Computed values

Within r²SCAN+rVV10//rev-vdW-DF2, WO2Cl2(g) + 3 SiH4(g) → W(s) + SiCl2(g) + 2 SiO(g) + 6 H2(g) (remark: this method missed its lab check, putting depositions too far uphill) is found to have a ΔE_elec of reaction of 4.15 eV, a Gibbs free energy of reaction at 200 °C and 1 bar partial pressure of each gas of 0.89 eV, a Gibbs free energy of reaction at 300 °C and 1 bar partial pressure of each gas of 0.27 eV and a Gibbs free energy of reaction at 400 °C and 1 bar partial pressure of each gas of -0.36 eV.
the reaction MoO2Br2(g) + 5 SiH2I2(g) → MoSi2(s) + SiBr2(g) + 2 SiO(g) + 5/2 H2(g) + 5 HI(g) + 5 I(g) was studied in RPBE//rev-vdW-DF2 (remark: this method missed its lab check, putting depositions too far uphill), where its ΔE_elec of reaction equals 13.36 eV, its Gibbs free energy of reaction at 200 °C and 1 bar partial pressure of each gas equals 7.84 eV, its Gibbs free energy of reaction at 300 °C and 1 bar partial pressure of each gas equals 6.77 eV and its Gibbs free energy of reaction at 400 °C and 1 bar partial pressure of each gas equals 5.70 eV.
Within rev-vdW-DF2, the reaction 5 MoO2Br2(g) + 18 SiH3N(CH3)2(g) → Mo5Si3(s) + 18 HN(CH3)2(g) + 5 SiBr2(g) + 10 SiO(g) + 18 H2(g) (remark: this method missed its lab check, putting depositions too far uphill) is found to have a ΔE_elec of reaction of 16.35 eV, a Gibbs free energy of reaction at 200 °C and 1 bar partial pressure of each gas of -0.75 eV, a Gibbs free energy of reaction at 300 °C and 1 bar partial pressure of each gas of -4.29 eV and a Gibbs free energy of reaction at 400 °C and 1 bar partial pressure of each gas of -7.79 eV.
Within optB88-vdW//rev-vdW-DF2, the reaction Ni(EtCp)2(g) + Al(CH3)3(g) + 1/2 H2(g) → NiAl(s) + 2 cyclo[C(CHCH3)CHCHCHCH](g) + 3 CH4(g) (remark: this method missed its lab check, putting depositions too far uphill) is found to have a ΔE_elec of reaction of -1.76 eV, a Gibbs free energy of reaction at 200 °C and 1 bar partial pressure of each gas of -3.20 eV, a Gibbs free energy of reaction at 300 °C and 1 bar partial pressure of each gas of -3.49 eV and a Gibbs free energy of reaction at 400 °C and 1 bar partial pressure of each gas of -3.77 eV.
the reaction PtF6(g) + 6 CH3CH2I(g) + 3 H2(g) → Pt(s) + 6 C2H4(g) + 6 HF(g) + 6 HI(g) was studied in optB88-vdW//rev-vdW-DF2 (remark: this method missed its lab check, putting depositions too far uphill), where its ΔE_elec of reaction equals -1.59 eV, its Gibbs free energy of reaction at 200 °C and 1 bar partial pressure of each gas equals -7.68 eV, its Gibbs free energy of reaction at 300 °C and 1 bar partial pressure of each gas equals -8.82 eV and its Gibbs free energy of reaction at 400 °C and 1 bar partial pressure of each gas equals -9.95 eV.
Within optB88-vdW//rev-vdW-DF2, the reaction ZrCpCl3(g) + 3 SiH2I2(g) → ZrSi2(s) + CpH(g) + SiI4(g) + 3 HCl(g) + 2 HI(g) (remark: this method missed its lab check, putting depositions too far uphill) is found to have a ΔE_elec of reaction of 5.07 eV, a Gibbs free energy of reaction at 200 °C and 1 bar partial pressure of each gas of 3.42 eV, a Gibbs free energy of reaction at 300 °C and 1 bar partial pressure of each gas of 3.09 eV and a Gibbs free energy of reaction at 400 °C and 1 bar partial pressure of each gas of 2.77 eV.
Within rev-vdW-DF2, the reaction Ru(hfac)2(CO)2(g) + 6 HCOOH(g) → Ru(s) + 18 CO(g) + H2(g) + 12 HF(g) (hfac: hexafluoroacetylacetonate) (remark: this method missed its lab check, putting depositions too far uphill) is found to have a ΔE_elec of reaction of 14.64 eV, a Gibbs free energy of reaction at 200 °C and 1 bar partial pressure of each gas of -4.92 eV, a Gibbs free energy of reaction at 300 °C and 1 bar partial pressure of each gas of -8.58 eV and a Gibbs free energy of reaction at 400 °C and 1 bar partial pressure of each gas of -12.24 eV.
Within optB88-vdW//rev-vdW-DF2, TiSi2(s) deposition via Ti(N(CH3)2)4(g) + 2 SiH4(g) → TiSi2(s) + 4 HCN(g) + 6 H2(g) + 4 CH4(g) (remark: this method missed its lab check, putting depositions too far uphill) is found to have a ΔE_elec of reaction of 5.24 eV, a Gibbs free energy of reaction at 200 °C and 1 bar partial pressure of each gas of -2.81 eV, a Gibbs free energy of reaction at 300 °C and 1 bar partial pressure of each gas of -4.25 eV and a Gibbs free energy of reaction at 400 °C and 1 bar partial pressure of each gas of -5.70 eV.
the reaction Co(CH2CHCH2)(CO)3(g) + 6 H2O(g) → Co(cr) + 3 CO2(g) + 3 CO(g) + 17/2 H2(g) was studied in optB88-vdW//rev-vdW-DF2 (remark: this method missed its lab check, putting depositions too far uphill), where its ΔE_elec of reaction equals 4.78 eV, its Gibbs free energy of reaction at 200 °C and 1 bar partial pressure of each gas equals -1.03 eV, its Gibbs free energy of reaction at 300 °C and 1 bar partial pressure of each gas equals -1.89 eV and its Gibbs free energy of reaction at 400 °C and 1 bar partial pressure of each gas equals -2.78 eV.
Within RPBE//rev-vdW-DF2, the reaction 1/2 [Cu(Me-amd)]2(g) + 5/2 H2O2(g) → Cu(s) + CH3NC(CH3)NCO(g) + 4 H2O(g) (Me-amd: N,N'-dimethylacetamidinate) (remark: this method missed its lab check, putting depositions too far uphill) is found to have a ΔE_elec of reaction of -7.54 eV, a Gibbs free energy of reaction at 200 °C and 1 bar partial pressure of each gas of -9.15 eV, a Gibbs free energy of reaction at 300 °C and 1 bar partial pressure of each gas of -9.46 eV and a Gibbs free energy of reaction at 400 °C and 1 bar partial pressure of each gas of -9.76 eV.
the reaction IrCp(CO)2(g) + 5/2 NH3(g) → Ir(s) + 5/2 C2H4(g) + 2 CO(g) + 5/4 H2(g) + 5/4 N2(g) was studied in r²SCAN+rVV10//rev-vdW-DF2 (remark: this method missed its lab check, putting depositions too far uphill), where its ΔE_elec of reaction equals 3.55 eV, its Gibbs free energy of reaction at 200 °C and 1 bar partial pressure of each gas equals 0.59 eV, its Gibbs free energy of reaction at 300 °C and 1 bar partial pressure of each gas equals 0.08 eV and its Gibbs free energy of reaction at 400 °C and 1 bar partial pressure of each gas equals -0.42 eV.
Within optB88-vdW//rev-vdW-DF2, the reaction 1/2 [ScI3]2(g) + 5/2 SiH4(g) → ScSi(s) + 3/2 SiI2(g) + 5 H2(g) (remark: this method missed its lab check, putting depositions too far uphill) is found to have a ΔE_elec of reaction of 3.16 eV, a Gibbs free energy of reaction at 200 °C and 1 bar partial pressure of each gas of 0.94 eV, a Gibbs free energy of reaction at 300 °C and 1 bar partial pressure of each gas of 0.53 eV and a Gibbs free energy of reaction at 400 °C and 1 bar partial pressure of each gas of 0.10 eV.